Computed values

We ran r²SCAN+rVV10 on Mg$_{4}$Pt$_{4}$GeSb$_{3}$ in P$\bar{4}$3m and found that its shear modulus of elasticity is 39 GPa and its E-modulus is 104 GPa.
We ran r2SCAN meta-GGA on tetragonal tungsten bronze Ba$_{3}$Ta$_{5}$O$_{15}$ and found that its shear modulus of elasticity is 108 GPa and its E-modulus is 273 GPa.
We ran r²SCAN+rVV10 on InAl$_{2}$Sb$_{3}$ in Amm2 and found that its shear modulus of elasticity is 24 GPa and its E-modulus is 61 GPa.
We ran r2SCAN meta-GGA on Pd3Te2 in Cmcm and found that its shear modulus of elasticity is 28 GPa and its E-modulus is 77 GPa.
We ran r²SCAN+rVV10 on LiPtSbS2 in Pca21 and found that its shear modulus of elasticity is 36 GPa and its E-modulus is 93 GPa.
When SrAlO$_{3}$ in Pm$\bar{3}$m is calculated with r2SCAN meta-GGA, the shear modulus of elasticity is 66 GPa and the E-modulus is 175 GPa.
We ran r²SCAN+rVV10 on KLaP$_{2}$Se$_{6}$ in P2$_{1}$/c and found that its shear modulus of elasticity is 13 GPa and its E-modulus is 33 GPa.
When vanadium pentoxide (V$_{2}$O$_{5}$) in P2$_{1}$/m (non-spin-polarized) is calculated with r²SCAN+U+rVV10, the shear modulus of elasticity is 29.4 GPa and the E-modulus is 74.6 GPa.
We ran r2SCAN meta-GGA on Mn4GeSi3 in R3 and found that its shear modulus of elasticity is 100 GPa and its E-modulus is 250 GPa.
When Tl$_{2}$Pb$_{2}$VO$_{5}$ in P2$_{1}$/m is calculated with r²SCAN+U, the shear modulus of elasticity is 10 GPa and the E-modulus is 27 GPa.
When Ca$_{2}$CrNbO$_{6}$ in P2$_{1}$/c is calculated with r²SCAN+U, the shear modulus of elasticity is 104 GPa and the E-modulus is 261 GPa.
We ran r2SCAN meta-GGA on YScNbN$_{3}$ in P3m1 and found that its shear modulus of elasticity is 158 GPa and its E-modulus is 386 GPa.
When Ba(IO$_{3}$)$_{2}$·H$_{2}$O in P$\bar{1}$ is calculated with r²SCAN+rVV10, the shear modulus of elasticity is 18 GPa and the E-modulus is 46 GPa.
When Be$_{12}$BC$_{5}$ in P4/nmm is calculated with r2SCAN meta-GGA, the shear modulus of elasticity is 216 GPa and the E-modulus is 473 GPa.
We ran r2SCAN meta-GGA on BaAl$_{4}$ in I4/mmm and found that its shear modulus of elasticity is 37 GPa and its E-modulus is 91 GPa.
We ran r2SCAN meta-GGA on Ru$_{4}$AlSi$_{3}$ in P4/mmm and found that its shear modulus of elasticity is 119 GPa and its E-modulus is 310 GPa.